According to r²SCAN, As substituting for N (4-fold site) in Ta4N5 (space group I4/m) (1 in 20) has a substitution energy E_sub of 4.85 eV.